| formula | case | method | remark | binding energy to the surface (negative if bound) [eV] |
|---|---|---|---|---|
| acetic acid adsorbed on InP(100)-(2×2), ending in P dimers with one H each | molecular adsorbate, areal density 0.72 nm⁻² | ωB97M-V//r2SCAN+rVV10 | not checked against measurements | -0.76 |